Task: estimate the HSE06 ΔSCF on r2SCAN+rVV10 geometries result for a surface In atom (bonded to 5 O, and to Cl of the adsorbate; 0.8 Å below the adsorbate-free surface's top heavy atom; one of 2 alike) beside reacted SiH2Cl2 (split into ClH2Si (on O) and Cl (on In)) on clean In₂O₃(111) (bixbyite, space group Ia-3) (coverage 0.56 per nm²) (remark: its lab check passed, but had no case like this; other products may be lower).
Answer: core-level In 3d5/2 binding-energy shift (relative to the substrate's own line) -0.05 eV

Task: estimate the r2SCAN+rVV10 on rev-vdW-DF2 geometries result for an ordered monolayer of the phosphonic acid C4H11O3P (R-PO(OH)2 → RPO3H* + ½ H2, R = butyl) on clean Pd(111) (3.81 molecules per nm², 1 per cell) (remark: this kind of calculation missed its lab check; r2SCAN+rVV10's magnetism here may be an artefact; such changes were mostly too negative).
Answer: change in work function on coating -1.10 eV